[RPBE//r2SCAN+rVV10] GaF₃(011̄2) slab at its fivefold-coordinated site, reaction Ga(CO)* + CO(g) → Ga(CO)2* at a top Ga atom (originally bonded to 5 F), lateral cell area of 2.01 nm² (remark: not checked against measurements; a state may be metastable): ligand uptake energy (negative = exothermic) = 1.11 eV
[ωB97M-V//r2SCAN+rVV10] F-covered bixbyite Y₂O₃(111) with 3.1 F atoms per nm², reaction Y(OCH3)* + F* + CH3OH(g) → Y(OCH3)2* + HF(g) at a top Y atom (originally bonded to 3 O and 3 F), lateral cell area of 1.94 nm² (remark: not checked against measurements): ligand uptake energy (negative = exothermic) = 0.52 eV
[ωB97M-V//r2SCAN+rVV10] fluorinated (1̄11) surface of monoclinic HfO₂ with 18.3 F atoms per nm², reaction Hf(Me2amd)2* + F* + H(Me2amd)(g) → Hf(Me2amd)3* + HF(g) (Me2amd = N,N'-dimethylacetamidinate) at a top Hf atom (originally bonded to 6 F; already out on the surface, 6.3 Å from its lattice site), surface: rebuilt, cell area: 1.31 nm² (remark: not checked against measurements; includes a rearrangement of the surface; the surface has many rebuilt forms, and lower ones may exist; the surface is metastable, as it has a lower form): ligand uptake energy (negative = exothermic) = 0.33 eV
[RPBE//r2SCAN+rVV10] ZrF₄(1̄11) in the β phase, reaction Zr(OCH3)3* + F* + Si(CH3)3(OCH3)(g) → Zr(OCH3)4* + SiF(CH3)3(g) at a top Zr atom (originally bonded to 6 F), lateral cell area of 1.80 nm² (remark: not checked against measurements; a state may be metastable): ligand uptake energy (negative = exothermic) = 0.30 eV
[r2SCAN+rVV10] amorphous SiO2 with 1.4 free OH per nm², reaction Si(tfac)3* + Htfac(g) → Si(tfac)4* + H* (on O) (tfac = trifluoroacetylacetonate) at a top Si atom (originally bonded to 4 O), 1.45 nm² cell (remark: not checked against measurements; a state may be metastable; another Si also takes a fifth neighbour, which the equation doesn't show; crowded by its periodic images; one patch of a glass that a learned potential made; the site is in a strained three-membered ring; the surface is metastable, as it has a lower form): ligand uptake energy (negative = exothermic) = -0.59 eV
[r2SCAN+rVV10] Si₃N₄(0001) (beta phase) with surface concentrations of 6.0 × 10¹⁴ F/cm² and 6.0 × 10¹⁴ NH/cm², reaction Si* + F* + H2O(g) → Si(OH)* + HF(g) at a top Si atom (originally bonded to 3 N and 1 F), lateral cell area of 1.50 nm² (remark: not checked against measurements): ligand uptake energy (negative = exothermic) = 0.42 eV
[r2SCAN+rVV10] (001) SnF₄ surface, reaction SnBr2* + F* + SiBr4(g) → SnBr3* + SiFBr3(g) at a top Sn atom (originally bonded to 6 F), lateral cell area of 1.65 nm² (remark: not checked against measurements; a state may be metastable): ligand uptake energy (negative = exothermic) = -0.19 eV
[rev-vdW-DF2//r2SCAN+rVV10] fluorinated rutile SnO2(110), with 9.3 F per nm², reaction Sn(C2H5)2* + F* + Zn(C2H5)2(g) → Sn(C2H5)3* + ZnF(C2H5)(g) at a top Sn atom (originally bonded to 5 O and 1 F), 1.29 nm² cell (remark: not checked against measurements; a state may be metastable; sensitive to the slab's thickness): ligand uptake energy (negative = exothermic) = 0.30 eV
[ωB97M-V//r2SCAN+rVV10] β-ZrF4(100) with one added ZrF4 unit, reaction Zr(dmae)2* + F* + Hdmae(g) → Zr(dmae)3* + HF(g) (dmae = 2-dimethylaminoethoxide) at the added Zr atom (originally bonded to 6 F), 1.54 nm² cell (remark: not checked against measurements): ligand uptake energy (negative = exothermic) = -0.29 eV
[RPBE//r2SCAN+rVV10] adsorbate-free rutile-type TiO₂(110), reaction Ti* + Hdmae(g) → Ti(dmae)* + H* (on O) (dmae = 2-dimethylaminoethoxide) at a top Ti atom (originally bonded to 5 O), lateral cell area of 1.15 nm² (remark: not checked against measurements; sensitive to the slab's thickness): ligand uptake energy (negative = exothermic) = -0.15 eV
[r2SCAN+rVV10] (112̄0) surface of α-AlF₃, reaction Al* + F* + HBr(g) → AlBr* + HF(g) at a top Al atom (originally bonded to 5 F), lateral cell area of 1.39 nm² (remark: not checked against measurements): ligand uptake energy (negative = exothermic) = 0.27 eV
[r2SCAN+rVV10] HfO₂(1̄11) (monoclinic, chlorinated surface, 9.2 Cl/nm²), reaction Hf(OH)2* + Cl* + H2O(g) → Hf(OH)3* + HCl(g) at a top Hf atom (originally bonded to 4 O and 3 Cl), lateral cell area of 1.31 nm² (remark: not checked against measurements; a state may be metastable; includes the strain of a crowded layer; may include a rearrangement of the surface): ligand uptake energy (negative = exothermic) = -0.09 eV